First-principles data

Within r2SCAN+D3(BJ)-ATM, β-TaLi3O4 is found to have a ΔEf of -2.75 eV per atom.
Within r2SCAN, tetragonal CuPt2Ti in P4/mmm, tetragonal is found to have a ΔEf of -0.77 eV per atom.